| compound | case | theory | remark | result |
|---|---|---|---|---|
| low-density a-InGaZnO₄ (ρ = 4.75 g/cm³) | Zn atom (neighbours O at 1.96, 1.96 and 2.15 Å; H at 1.73 Å; nearest metal Zn at 2.63 Å; 1.73 Å from the defect) at an O vacancy with one H 4.3 Å away (charge +1; as H on metal; the missing O was bonded to 2 In and 1 Ga; the metals nearest to the vacant site are Ga at 1.9 Å, In at 2.4 Å, In at 2.9 Å, Zn at 3.3 Å and Zn at 4.0 Å) | r2SCAN | such values missed their lab check; a learned potential made the glass | zinc-67 quadrupolar coupling C_Q 20.5 MHz; electric field gradient asymmetry parameter 0.76 |
| amorphous gallium zinc oxide with an atomic Ga:Zn ratio of 1:2 | Zn atom (bonded to 4 O; 2.66 Å from the defect) at an O vacancy (charge +2; the missing O was bonded to 3 Zn; nearest metals Zn at 2.1 Å, Zn at 2.7 Å, Zn at 2.7 Å, Ga at 3.2 Å and Zn at 3.3 Å) | LAK on r2SCAN geometries | such values missed their lab check; a learned potential made the glass; includes a lasting rearrangement of the glass | zinc-67 quadrupolar coupling C_Q -24.3 MHz |